At the ωB97X-D3(BJ) level, gaseous SeMe(NHMe)⁺ (doublet, cation of: methyl(methylamido)selenium) shows a Se partial atomic charge (Hirshfeld) of 0.47 e, a Hirshfeld fragment charge of the CH3 ligand of 0.18 e, a Hirshfeld charge on the methylamido ligand of 0.34 e, an unpaired spin population on selenium from Hirshfeld analysis of 0.52, a Hirshfeld-partitioned spin population of the methyl fragment of 0.04 and a Hirshfeld spin population on the methylamido ligand of 0.44.